LAK gives In2Mg2Co (P4/mmm, no. 123) (remark: doubtful: the cell and its end members may not have kept one structure) a mixing enthalpy with respect to Pm-3m CoIn4 and Pm-3m CoMg4 of -30.32 meV per atom.